Simulation summary

Task: estimate the r²SCAN result for RbCaSbI₆ (P312, trigonal) (-0.75% biaxial strain in the (0001) plane) (remark: without LO-TO splitting).
Answer: highest Γ-point phonon frequency 188 cm^-1

Q: What does GGA-PBEsol give for omega-phase Nb (+3% uniaxial strain along [1-100]) (remark: without LO-TO splitting)?
A: The highest Γ-point phonon frequency is 195 cm^-1.